[r2SCAN+U] Al1 Ir8 O48 Rh3 V12 (C2/m): crystallographic density D_x = 6.19 g/cm^3, decomposition energy ΔE_d (compound minus competing phases) = 47 meV atom⁻¹
[DFT (r2SCAN)] PdHgTl2 (P42/mnm): crystallographic density D_x = 11.77 g/cm^3, decomposition energy ΔE_d (compound minus competing phases) = 43 meV atom⁻¹, cohesive energy = 2.28 eV/atom, electronic DOS g(E_F) = 0.53 per eV per atom
[DFT (r2SCAN)] yttrium zirconium oxide YZr₅O₁₂ (P1): crystallographic density D_x = 5.77 g/cm^3, decomposition energy ΔE_d (compound minus competing phases) = 87 meV atom⁻¹, cohesive energy = 7.29 eV/atom
[DFT (r2SCAN)] silver phosphide AgP₂ (C2/c): crystallographic density D_x = 4.72 g/cm^3, decomposition energy ΔE_d (compound minus competing phases) = 57 meV atom⁻¹, cohesive energy = 3.21 eV/atom; vs expt.: AgP2 (P21/c): density = 5.01 g/cm³
[DFT (PBEsol)] yttrium zirconium nitride Y₂Zr₆N₇ (Fm3̄m): crystallographic density D_x = 6.88 g/cm^3, decomposition energy ΔE_d (compound minus competing phases) = 37 meV atom⁻¹, electronic DOS g(E_F) = 0.31 per eV per atom
[rev-vdW-DF2] BaCaSi (P4/nmm): crystallographic density D_x = 3.49 g/cm^3, decomposition energy ΔE_d (compound minus competing phases) = -29 meV atom⁻¹, electronic DOS g(E_F) = 0.03 per eV per atom
[DFT (r2SCAN)] rhombohedral LaGaO3 (R-3c): crystallographic density D_x = 7.23 g/cm^3, decomposition energy ΔE_d (compound minus competing phases) = -15 meV atom⁻¹, cohesive energy = 6.02 eV/atom; vs expt.: LaGaO3 (perovskite, Pnma): density = 7.208 g/cm³ (from unit-cell volume)
[r2SCAN+U] TlPbCuGeO4 (P21/c): crystallographic density D_x = 6.91 g/cm^3, decomposition energy ΔE_d (compound minus competing phases) = 47 meV atom⁻¹
[DFT (r2SCAN)] Co-Ru-Ga compound CoRu₃Ga₄ (Im3̄m): crystallographic density D_x = 10.09 g/cm^3, decomposition energy ΔE_d (compound minus competing phases) = 30 meV atom⁻¹, cohesive energy = 4.67 eV/atom, electronic DOS g(E_F) = 0.57 per eV per atom
[DFT (r2SCAN)] tantalum selenide Ta₂Se (C2/m): crystallographic density D_x = 12.65 g/cm^3, decomposition energy ΔE_d (compound minus competing phases) = 163 meV atom⁻¹, cohesive energy = 6.51 eV/atom, electronic DOS g(E_F) = 0.49 per eV per atom
[DFT (r2SCAN)] sodium holmium fluoride NaHoF₄ (C2): crystallographic density D_x = 5.63 g/cm^3, decomposition energy ΔE_d (compound minus competing phases) = 37 meV atom⁻¹
[DFT (r2SCAN)] Hf6 Po2 S1 (P3̄m1): crystallographic density D_x = 12.32 g/cm^3, decomposition energy ΔE_d (compound minus competing phases) = 174 meV atom⁻¹, cohesive energy = 5.57 eV/atom, electronic DOS g(E_F) = 0.29 per eV per atom
[DFT (r2SCAN)] Bi3S4 (R-3m): crystallographic density D_x = 6.60 g/cm^3, decomposition energy ΔE_d (compound minus competing phases) = 111 meV atom⁻¹, cohesive energy = 2.94 eV/atom, electronic DOS g(E_F) = 0.31 per eV per atom
[DFT (r2SCAN)] platinum aluminum oxide PtAlO₂ (R3̄m): crystallographic density D_x = 10.17 g/cm^3, cohesive energy = 5.94 eV/atom, electronic DOS g(E_F) = 0.124 per eV per atom
[DFT (r2SCAN)] calcium aluminum sulfide CaAl₂S₃ (C2/m): crystallographic density D_x = 2.14 g/cm^3, decomposition energy ΔE_d (compound minus competing phases) = 129 meV atom⁻¹, cohesive energy = 4.44 eV/atom
[DFT (r2SCAN)] Cu3Au-type Mn₃Sb: crystallographic density D_x = 7.31 g/cm^3, decomposition energy ΔE_d (compound minus competing phases) = 57 meV atom⁻¹, cohesive energy = 3.13 eV/atom, electronic DOS g(E_F) = 0.75 per eV per atom
[DFT (r2SCAN)] yttrium scandium oxide YSc₂O₄ (Cmcm): crystallographic density D_x = 4.86 g/cm^3, cohesive energy = 7.01 eV/atom, electronic DOS g(E_F) = 0.145 per eV per atom
[DFT (r2SCAN)] As1 O8 Sb1 Y2 (P2/c): crystallographic density D_x = 5.72 g/cm^3, decomposition energy ΔE_d (compound minus competing phases) = 42 meV atom⁻¹, cohesive energy = 5.62 eV/atom
[r2SCAN+rVV10] In1 P1 S1 Si1 (Pmn2₁): crystallographic density D_x = 3.64 g/cm^3, decomposition energy ΔE_d (compound minus competing phases) = 110 meV atom⁻¹, cohesive energy = 3.87 eV/atom
[r2SCAN+rVV10] CuPt-ordered InAs₀.₅P₀.₅: crystallographic density D_x = 5.20 g/cm^3, decomposition energy ΔE_d (compound minus competing phases) = 6 meV atom⁻¹, cohesive energy = 3.33 eV/atom
[DFT (r2SCAN)] Ni-Cu-Zn compound NiCu₃Zn₂ (Pmmm): crystallographic density D_x = 8.91 g/cm^3, decomposition energy ΔE_d (compound minus competing phases) = 18 meV atom⁻¹, cohesive energy = 3.33 eV/atom, electronic DOS g(E_F) = 0.32 per eV per atom
[r2SCAN+U] WO3 (P21/c): crystallographic density D_x = 7.27 g/cm^3, decomposition energy ΔE_d (compound minus competing phases) = -57 meV atom⁻¹; vs expt.: WO3 (triclinic, P-1): density = 7.27 g/cm³ (calculated from X-ray cell, X-ray powder diffraction)
[DFT (r2SCAN)] AlSiPN4 (P21/m): crystallographic density D_x = 3.17 g/cm^3, decomposition energy ΔE_d (compound minus competing phases) = -21 meV atom⁻¹, cohesive energy = 5.47 eV/atom
[r2SCAN+U] Fe3 Na6 O16 P4 (P1̄): crystallographic density D_x = 3.47 g/cm^3